DFT results

SevenNet-l3i5 (machine-learned potential) predicts that CdSn$_{5}$Te$_{2}$S$_{4}$ (C2/m) (remark: doubtful: the cell and its end members may not have kept one structure) has a mixing energy relative to CdSn$_{5}$Te$_{6}$ and CdSn$_{5}$S$_{6}$ in the C2/m structure of 26.91 meV per atom.